Computed values

crystal & symmetry & system & method & remark & result \\
\hline
beta-CaB2H8 & P42/m & zinc substitutional on boron, 25% Zn & BLYP & - & calculated widest gap near the Fermi level 2.244 eV; calculated gap between filled and empty levels 0.000 eV \\
(010) CN$_{2}$Nb$_{2}$Zr surface & Immm, #71 & film thickness 9.0 Å & r²SCAN+rVV10 & doubtful: the k-mesh, or the interpolation on it, may be too coarse & density of states within about 0.2 eV of the Fermi level 0.427 states/eV per atom \\
Ge$_{2}$N$_{4}$O$_{2}$SiTi & P1, #1 & - & DFT (PBE) & doubtful: it includes the strain energy of another functional's geometry & energy of formation -1.04 eV/atom \\
LaPt$_{2}$Si$_{2}$ & I4/mmm, #139 & neutral Si$_{i}$ defect, 25-atom supercell & DFT (r2SCAN) & - & density of states within about 0.4 eV of the Fermi level 0.506 states/eV per atom \\
Cu$_{2}$LiS$_{4}$V & P$\bar{4}$2m, #111 & - & hybrid DFT (HSE06) & - & calculated band gap 1.95 eV \\
Pd4Au3Ag2In3 & Imm2 & - & MACE-MPA-0 (machine-learned potential) & without LO-TO splitting & top optical phonon 151 cm-1 \\
Bi$_{2}$Se$_{3}$Te$_{3}$Y$_{2}$ & Cm, #8 & 2D sheet, 2 ML & PBE0@PBE & doubtful & ionization energy 4.49 eV \\
SSe$_{3}$Sn$_{2}$ & Pm, #6 & - & r²SCAN+D3(BJ) & - & calculated smallest direct gap 1.024 eV \\
AlN$_{5}$Sc$_{4}$ & C2/m, #12 & - & SevenNet-0+D3(BJ) (machine-learned potential) & - & shear modulus (Hill average) 118.0 GPa; Young's modulus (Hill average) 302.4 GPa; Poisson's ratio (Hill average) 0.281; longitudinal speed of sound in a polycrystal 9.457 km/s; transverse speed of sound in a polycrystal 5.220 km/s; elastic Debye temperature 788.0 K \\
AsSbSiZn & R3m, #160 & - & optB88-vdW & - & density of states within about 0.4 eV of the Fermi level 0.070 states/eV per atom \\
F$_{12}$K$_{4}$MgNi$_{3}$ & Im$\bar{3}$m, #229 & - & optB86b-vdW+U & not the ground state & net moment 0.30 μB/atom \\
Ga2AlAs3 & Imm2 & (010) surface, 6.0 Å film & PBE+D3(BJ) & doubtful: it includes the strain energy of another functional's geometry & surface energy 0.83 J/m2 \\
(110) B2 AgSc surface & - & film thickness 4.9 Å & r²SCAN+rVV10 & - & density of states within about 0.2 eV of the Fermi level 1.055 states/eV per atom \\
HfO$_{4}$Zr & P2$_{1}$, #4 & - & DFT (r2SCAN) & doubtful & hole mass (harmonic mean over directions) 2.597 m_e \\
(11$\bar{2}$0) HgMgO$_{2}$ surface & P3m1, #156 & film thickness 10.1 Å & DFT (PBEsol) & - & surface energy 0.56 J/m2 \\
(11$\bar{2}$0) InO$_{3}$Sc surface & R3c, #161 & film thickness 10.9 Å & DFT (r2SCAN) & - & ionization energy 6.80 eV \\